Computed values

| Crystal | System | Theory | Result |
|---|---|---|---|
| elementary step acac* + H<sub>2</sub>O<sub>2</sub>* -> Hacac* + OOH* on the Pt(111) surface | Hacac: acetylacetone (enol), acac: acetylacetonate | rev-vdW-DF2 | O-H bond length in the transition state (breaking bond) 1.16 Å; forming O-H bond distance at the TS 1.29 Å; rigid-slab imaginary frequency at the first-order saddle point, given as a positive number 416 1/cm; q<sub>Bader</sub>(ads) at the TS -0.36 e; ZPE correction to the forward barrier -0.07 eV |
| reaction H<sub>2</sub>O* + Cl* → HCl* + OH* on Al-terminated Ni<sub>2</sub>Al<sub>3</sub>(10-11) | - | rev-vdW-DF2 | O-H bond length in the transition state (breaking bond) 2.55 Å; forming H-Cl bond distance at the TS 1.30 Å; rigid-slab imaginary frequency at the first-order saddle point, given as a positive number 209 1/cm; q<sub>Bader</sub>(ads) at the TS -0.99 e; ZPE correction to the forward barrier -0.11 eV |